MgCdZnHgSe4 (Pm), 2 + 2 superlattice by vdW-DF-C09 (remark: doubtful: it includes the strain energy of another functional's geometry) => E_f -0.64 eV/atom
SrYLuH8 (Pmmm), 1 + 1 superlattice by SOGGA => E_f -0.37 eV/atom
AlCuV (P4/nmm, no. 129) by OFR2 (remark: doubtful: it includes the strain energy of another functional's geometry) => E_f -0.20 eV/atom
HfNi4Si4Zr (Cmme, no. 67), 2/2 superlattice by r²SCAN => E_f -0.81 eV/atom
TaPd2Ni (I4/mmm) by RPA@r2SCAN => E_f -0.42 eV/atom
AuCdTi2 (Pmm2, no. 25), 3/3 superlattice by MACE-MPA-0 (machine-learned potential) => E_f -0.21 eV/atom
PbSn2S2Te (Cmc21) by PBEsol => E_f -0.37 eV/atom
GaGe2Y (P4/mmm, no. 123) by RPA@r2SCAN => E_f -0.43 eV/atom